With LAK with a full core hole on r2SCAN geometries, we obtain for an O atom (neighbours In at 2.14 Å (which has 5 O), In at 2.32 Å (6 O), In at 2.34 Å (6 O), In at 2.41 Å (6 O)) in amorphous In-Ga-Zn oxide (In:Ga:Zn = 3:1:1) (defect-free, quenched sample 6, 1 eV broadening, energy scale calibrated to ZnO's measured peak) (remark: not checked against measurements; a learned potential made the glass) an absolute height of the 1st of 2 peaks in the oxygen K-edge absorption spectrum of 0.92 Mb and a σ_peak (O K-edge, 2nd of 2 peaks) of 0.73 Mb.
With r2SCAN with half a core hole, we obtain for an O atom (of a hydroxyl; neighbours Zn at 2.02 Å (which has 4 O), In at 2.19 Å (6 O), In at 2.25 Å (6 O); H at 1.017 Å; 1.02 Å from the defect) at interstitial H (charge +1; as a hydroxyl; nearest metals Ga at 2.5 Å, In at 2.6 Å, Zn at 2.7 Å, In at 2.8 Å and Ga at 2.8 Å) in a-InGaZnO (In:Ga:Zn = 2:3:1) (1 eV smearing, energy calibration from the experimental ZnO peak position) (remark: not checked against measurements; a learned potential made the glass) an absolute height of the 1st of 3 peaks in the oxygen K-edge absorption spectrum of 0.86 Mb, a σ_peak (O K-edge, 2nd of 3 peaks) of 1.15 Mb and an oxygen K-edge X-ray absorption cross section at peak 3 of 3 of 1.18 Mb.
With r2SCAN with a full core hole, we obtain for an O atom (neighbours Ga at 1.84 Å (which has 4 O), Ga at 1.86 Å (4 O), Zn at 1.99 Å (4 O)) in a-GaZnO (Ga:Zn = 5:1) (quenched structure 4, no defects, broadening of 1 eV, energy axis shifted so the ZnO peak matches experiment) (remark: not checked against measurements; a learned potential made the glass) an absolute height of the 1st of 3 peaks in the oxygen K-edge absorption spectrum of 1.39 Mb, a σ_peak (O K-edge, 2nd of 3 peaks) of 0.46 Mb and an oxygen K-edge X-ray absorption cross section at peak 3 of 3 of 0.43 Mb.
With LAK with a full core hole on r2SCAN geometries, we obtain for an O atom (neighbours Zn at 1.96 Å (which has 4 O), Zn at 1.98 Å (4 O), Zn at 2.03 Å (5 O), In at 2.14 Å (5 O)) in a-InGaZnO (In:Ga:Zn = 5:1:6) (quenched structure 7, no defects, broadening of 1 eV, energy axis shifted so the ZnO peak matches experiment) (remark: not checked against measurements; a learned potential made the glass) an absolute height of the 1st of 2 peaks in the oxygen K-edge absorption spectrum of 1.48 Mb and a σ_peak (O K-edge, 2nd of 2 peaks) of 0.57 Mb.
With r2SCAN with a full core hole, we obtain for an O atom (neighbours Ga at 1.83 Å (which has 4 O), Ga at 1.89 Å (4 O), In at 2.20 Å (5 O)) in a-InGaZnO (In:Ga:Zn = 1:4:1) (quenched structure 3, no defects, broadening of 1 eV, energy axis shifted so the ZnO peak matches experiment) (remark: not checked against measurements; a learned potential made the glass) an absolute height of the 1st of 4 peaks in the oxygen K-edge absorption spectrum of 1.32 Mb, a σ_peak (O K-edge, 2nd of 4 peaks) of 1.05 Mb, an oxygen K-edge X-ray absorption cross section at peak 3 of 4 of 0.75 Mb and a photoabsorption cross-section σ at O K-edge peak 4 of 4 of 0.41 Mb.
With r2SCAN with half a core hole, we obtain for an O atom (of a hydroxyl; neighbours Ga at 1.89 Å (which has 4 O), Zn at 2.15 Å (4 O), Zn at 2.15 Å (5 O); H at 0.977 Å; 0.98 Å from the defect) at interstitial H (charge +1; as a hydroxyl; nearest metals Ga at 2.3 Å, Zn at 2.6 Å, Zn at 2.6 Å, Ga at 3.1 Å and Zn at 3.1 Å) in a-GaZnO (Ga:Zn = 2:1) (1 eV smearing, energy calibration from the experimental ZnO peak position) (remark: not checked against measurements; a learned potential made the glass) an absolute height of the 1st of 2 peaks in the oxygen K-edge absorption spectrum of 1.47 Mb and a σ_peak (O K-edge, 2nd of 2 peaks) of 1.33 Mb.
Calculations on an O atom (neighbours Ga at 1.87 Å (which has 4 O), Zn at 1.95 Å (4 O), Zn at 2.24 Å (5 O), In at 2.26 Å (6 O); 2.58 Å from the defect) at an O vacancy (charge +2; the missing O was bonded to 1 In, 1 Ga and 2 Zn; nearest metals Zn at 2.2 Å, Zn at 2.4 Å, Ga at 2.5 Å, In at 2.6 Å and Ga at 3.5 Å) in InGaZnO4 in the amorphous state (1 eV smearing, energy calibration from the experimental ZnO peak position) with LAK with a full core hole on r2SCAN geometries (remark: not checked against measurements; a learned potential made the glass) yield an absolute height of the 1st of 2 peaks in the oxygen K-edge absorption spectrum of 1.36 Mb and a σ_peak (O K-edge, 2nd of 2 peaks) of 0.43 Mb.
Calculations on an O atom (neighbours Zn at 1.97 Å (which has 4 O), Zn at 1.97 Å (5 O), In at 2.16 Å (5 O), In at 2.21 Å (5 O); 3.61 Å from the defect) at an O vacancy (charge +2; the missing O was bonded to 2 In and 2 Zn; nearest metals Zn at 2.1 Å, Zn at 2.3 Å, In at 2.4 Å, In at 2.4 Å and Zn at 2.8 Å) in amorphous In-Zn oxide (In:Zn = 1:2) (1 eV broadening, energy scale calibrated to ZnO's measured peak) with LAK with a full core hole on r2SCAN geometries (remark: not checked against measurements; a learned potential made the glass; includes a lasting rearrangement of the glass) yield an absolute height of the 1st of 2 peaks in the oxygen K-edge absorption spectrum of 0.94 Mb and a σ_peak (O K-edge, 2nd of 2 peaks) of 0.48 Mb.
Calculations on an O atom (of a hydroxyl; neighbours Zn at 2.01 Å (which has 4 O), Ga at 2.19 Å (5 O), In at 2.21 Å (6 O); H at 0.980 Å; 0.98 Å from the defect) at interstitial H (charge +1; as a hydroxyl; nearest metals Zn at 2.3 Å, In at 2.3 Å, Zn at 2.4 Å, Ga at 2.7 Å and Zn at 3.0 Å) in a-InGaZnO (In:Ga:Zn = 2:1:3) (1 eV smearing, energy calibration from the experimental ZnO peak position) with r2SCAN with a full core hole (remark: not checked against measurements; a learned potential made the glass) yield an absolute height of the 1st of 3 peaks in the oxygen K-edge absorption spectrum of 0.97 Mb, a σ_peak (O K-edge, 2nd of 3 peaks) of 1.03 Mb and an oxygen K-edge X-ray absorption cross section at peak 3 of 3 of 0.45 Mb.
Calculations on an O atom (of a hydroxyl; neighbours In at 2.13 Å (which has 6 O), In at 2.24 Å (6 O); H at 0.975 Å; 0.98 Å from the defect) at interstitial H (charge +1; as a hydroxyl; nearest metals In at 2.6 Å, In at 2.6 Å, In at 2.8 Å, Zn at 2.9 Å and Zn at 3.1 Å) in a-InZnO (In:Zn = 1:1) (1 eV smearing, energy calibration from the experimental ZnO peak position) with r2SCAN with half a core hole (remark: not checked against measurements; a learned potential made the glass) yield an absolute height of the 1st of 3 peaks in the oxygen K-edge absorption spectrum of 0.65 Mb, a σ_peak (O K-edge, 2nd of 3 peaks) of 1.36 Mb and an oxygen K-edge X-ray absorption cross section at peak 3 of 3 of 0.40 Mb.
Calculations on the mean spectrum of 8 random O atoms in a-InGaZnO (In:Ga:Zn = 1:3:6) (quenched structure 5, no defects, broadening of 1 eV, energy axis shifted so the ZnO peak matches experiment) with r2SCAN with a full core hole (remark: not checked against measurements; a learned potential made the glass) yield an O K-edge peak absorption cross section (single peak) of 1.00 Mb.
Calculations on an O atom (of a hydroxyl; neighbours Ga at 1.90 Å (which has 4 O), In at 2.21 Å (6 O); H at 0.976 Å; 0.98 Å from the defect) at interstitial H (charge +1; as a hydroxyl; nearest metals Ga at 2.4 Å, Ga at 2.7 Å, In at 2.8 Å, Ga at 3.1 Å and Ga at 3.4 Å) in a-InGaZnO (In:Ga:Zn = 3:2:1) (1 eV smearing, energy calibration from the experimental ZnO peak position) with r2SCAN with a full core hole (remark: not checked against measurements; a learned potential made the glass) yield an absolute height of the 1st of 2 peaks in the oxygen K-edge absorption spectrum of 1.50 Mb and a σ_peak (O K-edge, 2nd of 2 peaks) of 1.17 Mb.